When LaY2Ni9 in R-3m is calculated with r²SCAN, the Ni–Ni nearest-neighbor distance is 2.46 angstrom, the nearest-neighbour Y–Ni distance is 2.85 angstrom and the nearest-neighbour La–Ni distance is 2.88 angstrom.
We ran r2SCAN+rVV10 on AmLiRb2Cl6 in Fm-3m and found that its nearest-neighbour Li–Cl distance is 2.51 angstrom, its nearest-neighbour Am–Cl distance is 2.68 angstrom and its nearest-neighbour Rb–Cl distance is 3.67 angstrom.
When half-Heusler LiInGe in F-43m is calculated with r²SCAN, the nearest-neighbour In–Ge distance is 2.74 angstrom and the nearest-neighbour Li–Ge distance is 2.74 angstrom.
We ran r²SCAN on PdV6As in Pm-3 and found that its V–V nearest-neighbor distance is 2.36 angstrom, its nearest-neighbour V–As distance is 2.65 angstrom and its nearest-neighbour V–Pd distance is 2.66 angstrom.
When CeSrNa2O4 in P2/m is calculated with r²SCAN, the nearest-neighbour Ce–O distance is 2.18 angstrom, the nearest-neighbour Na–O distance is 2.48 angstrom and the nearest-neighbour Sr–O distance is 2.48 angstrom.
We ran r2SCAN+rVV10 on Ba2PH in P21/c and found that its nearest-neighbour Ba–H distance is 2.66 angstrom and its nearest-neighbour Ba–P distance is 3.23 angstrom.
When BaB2C2 in I4/mcm is calculated with r²SCAN, the nearest-neighbour B–C distance is 1.55 angstrom and the nearest-neighbour Ba–C distance is 3.05 angstrom.
We ran r2SCAN+rVV10 on Cu2SrGeSe4 in Pmn21 and found that its nearest-neighbour Ge–Se distance is 2.35 angstrom, its nearest-neighbour Cu–Se distance is 2.42 angstrom and its nearest-neighbour Sr–Se distance is 2.98 angstrom.
When Nd2Na3SbSe6 in C2/m is calculated with r2SCAN+rVV10, the nearest-neighbour Sb–Se distance is 2.88 angstrom, the nearest-neighbour Nd–Se distance is 2.95 angstrom and the nearest-neighbour Na–Se distance is 2.99 angstrom.
We ran r²SCAN on PdCeH4 in Cmcm and found that its nearest-neighbour Pd–H distance is 1.73 angstrom and its nearest-neighbour Ce–H distance is 2.43 angstrom.
We ran r2SCAN+rVV10 on Rb2HgPo in Fm-3m and found that its nearest-neighbour Rb–Hg distance is 3.74 angstrom and its nearest-neighbour Rb–Po distance is 3.74 angstrom.
We ran r2SCAN+rVV10 on SnBiKI6 in P312 and found that its nearest-neighbour Bi–I distance is 3.09 angstrom, its nearest-neighbour Sn–I distance is 3.17 angstrom and its nearest-neighbour K–I distance is 3.45 angstrom.
We ran r2SCAN+U on ZnCrO3 in C2/c and found that its nearest-neighbour Cr–O distance is 1.79 angstrom and its nearest-neighbour Zn–O distance is 1.93 angstrom.
We ran r²SCAN on RuNaO2 in C2/m and found that its nearest-neighbour Ru–O distance is 2.07 angstrom and its nearest-neighbour Na–O distance is 2.34 angstrom.
When Li2SrGeTe4 in I-42m is calculated with r2SCAN+rVV10, the nearest-neighbour Ge–Te distance is 2.58 angstrom, the nearest-neighbour Li–Te distance is 2.79 angstrom and the nearest-neighbour Sr–Te distance is 3.50 angstrom.
When MnS2 in P21/c is calculated with r²SCAN, the nearest-neighbour Mn–S distance is 2.18 angstrom.
We ran r²SCAN on IrNb3P6O24 in R3 and found that its nearest-neighbour P–O distance is 1.49 angstrom, its nearest-neighbour Nb–O distance is 1.94 angstrom and its nearest-neighbour Ir–O distance is 2.02 angstrom.
When NiTi2P5 in Pnma is calculated with r²SCAN, the nearest-neighbour Ni–P distance is 2.16 angstrom, the P–P nearest-neighbor distance is 2.19 angstrom and the nearest-neighbour Ti–P distance is 2.49 angstrom.
When Pt2CoNb in P4/mmm is calculated with r²SCAN, the nearest-neighbour Nb–Co distance is 2.73 angstrom and the Pt–Pt nearest-neighbor distance is 2.73 angstrom.
When KCaSnCl5 in C2/c is calculated with r2SCAN+rVV10, the nearest-neighbour Sn–Cl distance is 2.59 angstrom, the nearest-neighbour Ca–Cl distance is 2.74 angstrom and the nearest-neighbour K–Cl distance is 3.15 angstrom.
When Co6Zr5Hf in Immm is calculated with r²SCAN, the nearest-neighbour Hf–Co distance is 2.76 angstrom and the nearest-neighbour Zr–Co distance is 2.76 angstrom.
We ran r²SCAN on Sn4Au4ZrHf2 in I-42m and found that its nearest-neighbour Au–Sn distance is 2.73 angstrom, its nearest-neighbour Zr–Au distance is 2.73 angstrom and its nearest-neighbour Hf–Au distance is 2.75 angstrom.
When K2U(BO3)2 in R-3m is calculated with r2SCAN+U, the nearest-neighbour B–O distance is 1.38 angstrom, the nearest-neighbour U–O distance is 2.25 angstrom and the nearest-neighbour K–O distance is 2.89 angstrom.
When NbSc6O12 in R-3 is calculated with r²SCAN, the nearest-neighbour Nb–O distance is 1.98 angstrom and the nearest-neighbour Sc–O distance is 2.05 angstrom.
We ran r²SCAN on Gd4CeP5 in C2/m and found that its nearest-neighbour Gd–P distance is 2.87 angstrom and its nearest-neighbour Ce–P distance is 2.90 angstrom.
We ran r²SCAN on CaScSn6 in P4/mmm and found that its nearest-neighbour Sc–Sn distance is 3.23 angstrom, its Sn–Sn nearest-neighbor distance is 3.23 angstrom and its nearest-neighbour Ca–Sn distance is 3.32 angstrom.
When C10H14CoN4O8 in P-1 is calculated with r2SCAN+rVV10, the nearest-neighbour O–H distance is 0.97 angstrom, the nearest-neighbour C–H distance is 1.08 angstrom, the nearest-neighbour C–O distance is 1.25 angstrom, the nearest-neighbour C–N distance is 1.33 angstrom and the nearest-neighbour Co–N distance is 2.07 angstrom.
When Co7Mg4P6 in Im-3m is calculated with r²SCAN, the nearest-neighbour Co–P distance is 2.27 angstrom and the nearest-neighbour Mg–Co distance is 2.62 angstrom.
We ran r²SCAN on Sc3AgO in I4/mcm and found that its nearest-neighbour Sc–O distance is 2.22 angstrom and its nearest-neighbour Sc–Ag distance is 2.83 angstrom.
When Ir3BaSi2 in P6/mmm is calculated with r²SCAN, the nearest-neighbour Ir–Si distance is 2.45 angstrom and the nearest-neighbour Ba–Si distance is 3.36 angstrom.
When Sr2MgIn in P4/mmm is calculated with r²SCAN, the nearest-neighbour Sr–In distance is 3.55 angstrom and the nearest-neighbour Sr–Mg distance is 3.55 angstrom.
When Pt3Ti in Pmmn is calculated with r²SCAN, the Pt–Pt nearest-neighbor distance is 2.73 angstrom and the nearest-neighbour Ti–Pt distance is 2.75 angstrom.